compound & space group & theory & result \\
\hline
orthorhombic Tl3I2Br & Immm & r2SCAN+rVV10 shifted to the HSE06 gap & long-wavelength refractive index 2.34; ion-clamped dielectric constant 5.47; index of refraction n for 589 nm light 2.52; long-wavelength birefringence 0.004; birefringence (λ = 589 nm) 0.006; direct absorption edge (α = 1 μm⁻¹) 2.66 eV \\
orthorhombic calcium zinc silicide (Ca6ZnSi2) & Immm & r2SCAN meta-GGA & atomic volume 29.3 Å3/atom \\
BaCaPb & Pnma & r2SCAN meta-GGA & ratio of bulk modulus to shear modulus 1.49; P-wave velocity VP 3.10 km/s; shear-wave speed cs 1.84 km/s; mean sound velocity vm 2.04 km/s; Debye characteristic temperature 179 K; minimum lattice contribution to the thermal conductivity 0.33 W/m-K \\
hexagonal VWRh6 intermetallic & P-6m2 & r2SCAN meta-GGA & N(EF) 0.59 per eV per atom \\